First-principles data

A surface Ru atom (bonded to 2 H and 9 Ru, and to Al of the adsorbate; level with the adsorbate-free surface's top heavy atom; one of 2 alike) beside reacted AlMe2(OiPr) (split into C4H10AlO (on Ru) and CH4 (with H from the slab, with no bond to the surface)) on Ru(0001), with a full layer of H in fcc hollows (coverage 0.99 per nm²) was studied in r2SCAN+rVV10 (remark: other products may be lower), where its ruthenium–hydrogen bond length equals 1.81 Å, its smallest bonded Ru–Ru distance equals 2.61 Å, its largest bond length d(Ru–Ru) equals 2.71 Å and its bond length between surface Ru and adsorbate Al equals 2.58 Å.